| formula | system | theory | remark | result |
|---|---|---|---|---|
| gas-phase ligand exchange NiCp2 + AlH3 → NiHCp + AlH2Cp | - | ωB97X-D3(BJ) | - | interatomic distance R(Ni-H) of the newly created bond in the first product 1.54 Å; Mayer bond order of the new Ni-H bond in the first product 0.97; Hirshfeld partial charge on the Ni atom of the first product 0.21 e; newly formed Al–C bond distance in product 2 2.23 Å; Mayer bond order of the second product's new aluminum–carbon bond 1.88; Hirshfeld partial charge q(Al) in the second product 0.40 e |
| Ni(tmeda)Cl<sub>2</sub> + Si<sub>2</sub>H<sub>6</sub> → NiH(tmeda)Cl + SiH<sub>3</sub>SiH<sub>2</sub>Cl ligand-transfer reaction in the gas phase | tmeda: tetramethylethylenediamine | ωB97X-D3(BJ) | a ground state's spin is unsure | interatomic distance R(Ni-H) of the newly created bond in the first product 1.56 Å; Mayer bond order of the new Ni-H bond in the first product 0.90; Hirshfeld partial charge on the Ni atom of the first product 0.18 e |
| gaseous NiH2 | name: nickel dihydride | ωB97X-D3(BJ) | a ground state's spin is unsure | nickel–hydrogen distance (centre to ligand) 1.539 Å; H-Ni-H bond angle 133 ° |